Calculated properties

a-InGaZnO₄ (low density, 5.24 g/cc), O atom (neighbours Ga at 1.88 Å (which has 4 O), In at 2.10 Å (6 O), Zn at 2.22 Å (5 O), In at 2.36 Å (5 O); 2.82 Å from the defect) at an O vacancy (charge +2; the missing O was bonded to 1 In, 1 Ga and 2 Zn; nearest metals In at 2.3 Å, Zn at 2.4 Å, Zn at 2.5 Å, Ga at 2.8 Å and Zn at 3.4 Å); r²SCAN ΔSCF (remark: not checked against measurements; a learned potential made the glass; without the cell's charged background, about 0.2 eV higher per unit of positive charge); EB(O 1s) − ⟨EB(O 1s, defect-free film)⟩: 0.29 eV